Computed values

Ca2Mo3O8 (P-1) by r2SCAN+U -> elastic modulus c11 200 GPa, elastic modulus c12 88.3 GPa, elastic modulus c13 84.1 GPa, elastic modulus c22 247 GPa, elastic modulus c23 81.8 GPa, elastic modulus c33 181 GPa
monoclinic Zr2V2C3 (C2/m) by r²SCAN -> elastic modulus c44 130 GPa, elastic modulus c55 103 GPa, elastic modulus c66 124 GPa, elastic modulus c15 -7.2 GPa, elastic modulus c25 10.1 GPa, elastic modulus c35 -2.3 GPa
Bi4FeAl7O18 (P2) by r2SCAN+U -> elastic modulus c11 176 GPa, elastic modulus c12 60.5 GPa, elastic modulus c13 84.7 GPa, elastic modulus c22 248 GPa, elastic modulus c23 69.3 GPa, elastic modulus c33 200 GPa
K2AgAs (Cmcm) by r2SCAN+rVV10 -> elastic modulus c44 23.3 GPa, elastic modulus c55 8.4 GPa, elastic modulus c66 7.0 GPa